1. m-hafnia, copper-on-hafnium substitution, total magnetic moment 1 μB for q = 0 and 2 μB for q = -1, metastable configuration at q = 0: HISS (remark: the same atoms are lower as another defect; may be a broken-symmetry spin state; the spin is unsure; such values missed their lab check) relaxation energy (charge 0, from the geometry of charge -1) 1.23 eV, Huang Rhys factor (charge 0, from the geometry of charge -1) 37, effective phonon energy (charge 0, along the 0/-1 configuration coordinate) 28 meV, relaxation energy (charge -1, from the geometry of charge 0) 1.34 eV, Huang Rhys factor (charge -1, from the geometry of charge 0) 38, effective phonon energy (charge -1, along the 0/-1 configuration coordinate) 30 meV
2. low quartz (silica), tellurium-on-oxygen substitution, total magnetic moment 2 μB for q = +2 and 1 μB for q = +1, metastable configuration at q = +1: DD-r2SCAN (remark: such values missed their lab check) relaxation energy (charge +2, from the geometry of charge +1) 1.03 eV, Huang Rhys factor (charge +2, from the geometry of charge +1) 32, effective phonon energy (charge +2, along the +2/+1 configuration coordinate) 24 meV, relaxation energy (charge +1, from the geometry of charge +2) 1.06 eV, Huang Rhys factor (charge +1, from the geometry of charge +2) 34, effective phonon energy (charge +1, along the +2/+1 configuration coordinate) 23 meV
3. zincite (zinc oxide), palladium-on-zinc substitution, net magnetization 3 μB (q = +1), 2 μB (q = 0): DD-r2SCAN (remark: such values missed their lab check) relaxation energy (charge +1, from the geometry of charge 0) 0.79 eV, Huang Rhys factor (charge +1, from the geometry of charge 0) 25, effective phonon energy (charge +1, along the +1/0 configuration coordinate) 26 meV, relaxation energy (charge 0, from the geometry of charge +1) 0.86 eV, Huang Rhys factor (charge 0, from the geometry of charge +1) 27, effective phonon energy (charge 0, along the +1/0 configuration coordinate) 27 meV
4. InGaZnO4 [P2/m], vacancy of Ga next to a vacancy of O, with its cations ordered, on the O site with 2 Ga + 2 Zn neighbours at a mean 2.03 Å, net spin 1 μB at charge +2 and 2 μB at charge +1, in a metastable form at charge +1: DD-r2SCAN (remark: one charge is never the lowest (negative U); from an extrapolated curve; such values missed their lab check) relaxation energy (charge +1, from the geometry of charge +2) 1.12 eV, Huang Rhys factor (charge +1, from the geometry of charge +2) 48
5. α-gallium nitride, copper-on-gallium substitution, net magnetization 2 μB (q = 0), 1 μB (q = -1): r2SCAN (remark: such values missed their lab check) relaxation energy (charge 0, from the geometry of charge -1) 0.35 eV, Huang Rhys factor (charge 0, from the geometry of charge -1) 7.2, effective phonon energy (charge 0, along the 0/-1 configuration coordinate) 36 meV, relaxation energy (charge -1, from the geometry of charge 0) 0.37 eV, Huang Rhys factor (charge -1, from the geometry of charge 0) 7.5, effective phonon energy (charge -1, along the 0/-1 configuration coordinate) 38 meV
6. 4H-silicon carbide, titanium interstitial, net magnetization 0 μB (q = +4), 1 μB (q = +3): HISS (remark: an unsure charge correction; such values missed their lab check) relaxation energy (charge +4, from the geometry of charge +3) 0.49 eV, Huang Rhys factor (charge +4, from the geometry of charge +3) 9.0, effective phonon energy (charge +4, along the +4/+3 configuration coordinate) 49 meV, relaxation energy (charge +3, from the geometry of charge +4) 0.53 eV, Huang Rhys factor (charge +3, from the geometry of charge +4) 9.4, effective phonon energy (charge +3, along the +4/+3 configuration coordinate) 51 meV
7. diamond cubic silicon, carbon-vacancy complex, net magnetization 0 μB (q = 0), 1 μB (q = -1): DD-r2SCAN (remark: the spin is unsure; may be a broken-symmetry spin state; such values missed their lab check) relaxation energy (charge 0, from the geometry of charge -1) 0.11 eV, Huang Rhys factor (charge 0, from the geometry of charge -1) 3.2, effective phonon energy (charge 0, along the 0/-1 configuration coordinate) 34 meV, relaxation energy (charge -1, from the geometry of charge 0) 0.11 eV, Huang Rhys factor (charge -1, from the geometry of charge 0) 3.2, effective phonon energy (charge -1, along the 0/-1 configuration coordinate) 35 meV
8. α-Al2O3 [R-3c], Rh on Al's site, net spin 2 μB at charge -2 and 1 μB at charge -3: HSE06 (remark: one charge is never the lowest (negative U); from an extrapolated curve; such values missed their lab check) relaxation energy (charge -3, from the geometry of charge -2) 2.16 eV